Calculated properties

## monoclinic O3SnZn [C2/m], (100)-oriented surface, 18.9 Å film
SevenNet-0 (machine-learned potential) results
surface energy: 0.56 J/m²

## tetragonal B4C4LuY [P4/m], neutral C vacancy (VC), 40-atom cell
rev-vdW-DF2 results
density of states within about 0.4 eV of the Fermi level: 0.175 states/eV per atom

## monoclinic ordered In0.5Ga0.5AlO3 [Cm]
PW91 results
formation energy: -2.32 eV per atom

## A15 AuZr3 [Pm-3n], neutral interstitial C (C_i), 32-atom cell
PBE results
density of states within about 0.4 eV of the Fermi level: 0.966 states/eV per atom